Calculated properties

scandium-doped InSb (F-43m) with a dopant concentration of 4.5×10²⁰ atoms/cm³ (3.12% of the indium replaced), r2SCAN+rVV10 cell dimensions of the dopant-free crystal, periodic dopants in the neutral charge state, local point group -43m
functional: r²SCAN
remark: not checked against measurements
avg. NN bond length at the Sc atom: 2.832 Å
off-centre displacement of scandium: 0.00 Å
average bond length of the replaced host atom before doping: 2.824 Å